Computed values

Formula  Symmetry  Case  expt.  Theory  Remark  Result
PtS4Sn  P2/m, monoclinic  2D sheet, 3 layers  -  PBE+D3(BJ)  -  hole conductivity effective mass (directional harmonic mean) 0.903 m_0
Si2GeSn  Pm  In substituting for Sn (next to 1 Ge and 3 Si), under +1.5% of biaxial strain in the (010) plane ({11-20} on the underlying hexagonal axes), 1 in 8  -  r2SCAN+rVV10  -  theoretical energy gap between occupied and unoccupied states 0.000 eV
AgCuLi4Sb2  R3m, rhombohedral  (11-20) surface plane, 6.9 Å film  -  PBE  -  ionization potential 3.7 eV
Zn5S3Se2  R3m  (11-20) surface, 7.6 Å film  -  optB86b-vdW+U  doubtful: it includes the strain energy of another functional's geometry  γ_surf 0.6 J/m²
GaF3  R-3c  neutral Ga vacancy, 32-atom cell, Ga-rich  -  PBE  -  defect formation energy 13.7 eV
Co2GeSi  P2_1, monoclinic  (100) surface plane, 13.6 Å film  -  PW91  doubtful: it includes the strain energy of another functional's geometry  γ_surf 1.5 J/m²
WMoO6  Amm2  sheet, 1 layer  -  HSE06  doubtful  electron affinity (EA) 8.0 eV
HfO3TeZr  -  neutral missing Hf atom (V_Hf) in a sheet, 24-atom cell  -  PBEsol  doubtful  total magnetic moment per cell 0.445 μB; maximum local spin moment 0.153 μB
MgZnGe2O6  C2/c  -  -  r2SCAN  -  CBM effective mass 0.33 m_0
C40 molybdenum disilicide  -  (0001) surface plane, 6.6 Å film  MoSi2 (I4/mmm): work function = 4.73 eV  r2SCAN  -  workfunction 4.1 eV
In4Al3GaS3Se5  Pm  -  -  PET-OMAD-S+D3(BJ) (machine-learned potential)  -  atomic volume 24 Å³ per atom
In3P2As  P3m1  Zn substituting for In (next to 1 As and 3 P), 1 in 12  -  PBE  -  unit-cell parameter a 4.223 Å; c-axis length 10.43 Å; ⟨d⟩ from the doped site to its 4 NNs 2.458 Å; relative change in volume per atom -2.423 %
N2TiZr  P4/mmm, tetragonal  -  -  r2SCAN  -  mean density of states in a window of roughly ±0.4 eV centred on EF 0.417 states/eV per atom
NbO4W  Cmmm, orthorhombic  substitutional N on the O site (N_O) (next to 1 Nb and 2 W), 25% N  -  AM05  -  mean density of states in a window of roughly ±0.4 eV centred on EF 0.486 states/eV per atom
Cd4Te3Se  P-43m  -  -  optB88-vdW  -  atomic volume 35 Å³ per atom
vanadium diselenide (VSe2)  -  substitutional Sb on the vanadium site (Sb_V) in a sheet, under +1.6% of biaxial strain in its plane, 1 in 12  -  r2SCAN  not the ground state  mean density of states in a window of roughly ±0.4 eV centred on EF 0.369 states/eV per atom; spin polarization ratio near the Fermi energy 40.79 %; total magnetic moment per cell 13.69 μB; maximum local spin moment 1.304 μB